Compound, Space group, Theory, Formation energy [eV per atom]
orthorhombic Mg2VGa3, No. 63, r2SCAN, -0.22